Simulation summary

| Crystal | Theory | Remark | Result |
|---|---|---|---|
| monoclinic Ta2O5(100) grown on hexagonal WC(11-20) | r2SCAN+rVV10 | an idealized interface; this method failed its lab check | static (relaxed-ion) inverse interfacial capacitance -3.0 m²/F; static EOT adder with relaxed ions -1.0 Å |
| 1L HfS2 supported on MoSi2(110) | r2SCAN+rVV10 | - | energy per unit area to separate the interface into unrelaxed slabs 0.767 J/m^2; interlayer distance 2.794 Å; contact work function 4.169 eV; change in E_vac after adding the 2D layer 0.882 eV |
| CsCl-type ThTe(100) grown on monoclinic TaON(111) | r2SCAN+rVV10 | - | d_min (film–substrate) 2.20 Å; interface dipole barrier -0.45 eV |
| X1 oxyorthosilicate-structured La2SiO5(100) with an In(101) overlayer | r2SCAN+rVV10 | - | interfacial distance 2.78 Å |
| tetragonal CdSnP2(110)/tetragonal CdGeAs2(110) | r2SCAN+rVV10 | not checked against measurements | valence band offset of CdSnP2 with respect to CdGeAs2 -0.32 eV; conduction band offset of CdSnP2 with respect to CdGeAs2 0.40 eV |
| monoclinic MoO2(100) grown on cubic Mg2Ge(110) | r2SCAN+rVV10 | - | d_min (film–substrate) 1.95 Å; interface dipole barrier 0.24 eV |
| Ta-terminated ε-Fe2N-structured Ta2N(10−11) with a Ni(111) overlayer | r2SCAN+rVV10 | - | interfacial distance 1.50 Å |
| antifluorite-structured Li2O(111) with a Hf(0001) overlayer | r2SCAN+rVV10 | this method failed a lab check: a work of adhesion's change between two substrates | work of separation 0.81 J/m^2; adhesion energy Wad (capped at twice the metal's surface energy) 0.81 J/m^2; equilibrium wetting angle θeq 129 degrees |